Ta2O5 (space group Pmmn) (+0.8% biaxial strain in the (100) plane) was studied in DD-r2SCANH, where its calculated band gap equals 4.7 eV. As measured, unstrained Ta2O5 (phase not stated) has a band gap of 3.9 eV. Within HSE06, Sr2Sb2O7 (space group Imma) (-0.8% biaxial strain in the (001) plane) is found to have a calculated band gap of 3.4 eV. Experimentally, unstrained Sr2Sb2O7 (weberite, Imma) has a band gap of 4.0 eV. Within GW (G0W0 from r2SCAN), SnHf2SiO8 (space group Cmmm) (on the lattice of SnGe2SiO8) is found to have a calculated band gap of 4.7 eV. Within GW (G0W0 from PBE), PtSi (space group Pm-3m) (on the lattice of RuSi) is found to have a calculated band gap of 0.0 eV. In the lab, unstrained PtSi (phase not stated) shows a band gap of 0 eV (metallic, no gap). Within HISS, MgTi2Cr (space group P4/mmm) is found to have a calculated band gap of 0.0 eV. Ba2PdPtGe6 (space group Amm2) was studied in PBEsol, where its calculated band gap equals 0.0 eV. ZrAuPb (space group P-6m2) was studied in r2SCAN, where its calculated band gap equals 0.0 eV. MgCd3Te4 (space group P3m1) (on the lattice of MgZn3Te4) was studied in GW (G0W0 from PBE), where its calculated band gap equals 2.4 eV. In2AlP2As (space group P3m1) (+1% biaxial strain in the (0001) plane, other dimensions held) was studied in PBEsol, where its calculated band gap equals 0.8 eV. Within r2SCAN+D4, ZnInGaS4 (space group I-4) (on the lattice of ZnInGaSe4) is found to have a calculated band gap of 1.8 eV. CsScTe2 (space group R3m) was studied in vdW-DF-C09, where its calculated band gap equals 0.9 eV. Within DD-PBE0, Tl2SnPbBr6 (space group R3) is found to have a calculated band gap of 3.2 eV. YPd2Al3 (space group P6/mmm) was studied in PBEsol, where its calculated band gap equals 0.0 eV. Cd2HgZnS4 (space group R3m) was studied in r2SCAN, where its calculated band gap equals 1.0 eV. HfZr3C (space group Pm-3m) was studied in SCAN, where its calculated band gap equals 0.0 eV. Within HISS, In4AsN3 (space group Pm-3m) is found to have a calculated band gap of 0.0 eV.